Computed values

Formula	System	Functional	Remark	Result
bare TiN(100) slab	reaction WCl5 → WCl4* + Cl* at a full inhibitor layer of aniline (bound by aniline → C6H6N* + ½ H2; 4.5 per nm²), 1.78 nm² cell	r2SCAN+rVV10	not checked against measurements	ΔE, separated reactants → adsorbed products -0.55 eV
elementary step CHOH* + * → COH* + H* on NbSi2(10-12) with Si termination	-	rev-vdW-DF2	not checked against measurements; the surface itself rearranges	reaction energy at infinite separation of the adsorbed species -0.02 eV
COH* → CO* + H* on the Al-terminated θ-CuAl2(001) surface	-	r2SCAN+rVV10//rev-vdW-DF2	not checked against measurements	reaction energy at infinite separation of the adsorbed species -0.06 eV
CH3N* → CH3* + N* on Co/Si-terminated CoSi(100)	-	r2SCAN+rVV10//rev-vdW-DF2	not checked against measurements; the energy of spin polarization is rev-vdW-DF2's; the slab's lower magnetic state isn't used	reaction energy at infinite separation of the adsorbed species 0.12 eV